With r²SCAN+rVV10, we obtain for a free-standing (001) film of 10 cation layers cut from rutile (P42/mnm) TiO2 (2×2 cell, with 4 NH3 taken up on each face per 84 Å² cell) (remark: not checked against measurements) an average M–NH2 bond length for surface NH2 coordinated to 1 cation of 2.01 angstrom, an average net charge from Bader analysis of surface NH2 coordinated to 1 metal center of -0.59 e, an average M–NH3 bond length for surface NH3 coordinated to 1 cation of 2.23 angstrom, an average net charge from Bader analysis of surface NH3 coordinated to 1 metal center of 0.07 e, a ⟨dM–O⟩ for surface μ_2-O of 1.87 angstrom and a ⟨q_Bader⟩ of surface O_2c of -1.15 e.

Calculations on a free-standing (101) slab of polar orthorhombic (Pca21) HfO2 with 8 cation layers (c as the polar axis, uptake of 3 NH3 per surface in a 36 Å² cell) with r²SCAN+rVV10 (remark: not checked against measurements; it may have no barrier to the lower form; only metastable) yield an average cation–NH2 bond length for 1-fold coordinated NH2 on the positive polar surface of 2.13 angstrom, a mean q_Bader of NH2 bound to 1 cation (P+ surface) of -0.65 e, a mean Bader charge of NH3 bound to no cations (at the polarization's positive face) of 0.01 e, an average cation–NH3 bond length for 1-fold coordinated NH3 on the positive polar surface of 2.35 angstrom, a mean q_Bader of NH3 bound to 1 cation (P+ surface) of 0.05 e and an avg. O bond length (O CN = 3, positive polar face) of 2.11 angstrom.

With r²SCAN+rVV10, we obtain for a free-standing (011) slab of polar orthorhombic (Pca21) ZrO2 with 8 cation layers (P ∥ c, NH2⁻(ads) on the P+ face and H⁺(ads) on the P− face, 1 of each per 38 Å² cell) (remark: not checked against measurements) an average cation–NH2 bond length for 1-fold coordinated NH2 on the positive polar surface of 2.05 angstrom, a mean q_Bader of NH2 bound to 1 cation (P+ surface) of -0.59 e, an avg. O bond length (O CN = 2, positive polar face) of 1.99 angstrom, a mean Bader partial charge on oxygen atoms bridging 2 cations at the face toward which the polarization points of -1.26 e, an avg. O bond length (O CN = 3, positive polar face) of 2.11 angstrom and a mean Bader partial charge on oxygen atoms bridging 3 cations at the face toward which the polarization points of -1.30 e.

Calculations on a free-standing (111) film of 5 cation layers cut from monoclinic (P21/c) Hf0.5Zr0.5O2 (Hf and Zr in alternate planes, with 3 NH3 taken up on each face per 49 Å² cell) with r²SCAN+rVV10 (remark: not checked against measurements; sensitive to the arrangement of H) yield an average bond length d of NH2 with 1 cation neighbor on the higher-vacuum-level side of 2.24 angstrom, an average Bader charge of NH2 bonded to 1 cation on the surface with the higher vacuum level of -0.66 e, an average bond length d of NH3 with 1 cation neighbor on the higher-vacuum-level side of 2.38 angstrom, an average Bader charge of NH3 bonded to 1 cation on the surface with the higher vacuum level of 0.05 e, a ⟨dM–O⟩ for μ_2-O at the higher-E_vac surface of 2.03 angstrom and a Bader charge averaged over O atoms bound to 2 cations on the face of higher vacuum level of -1.30 e.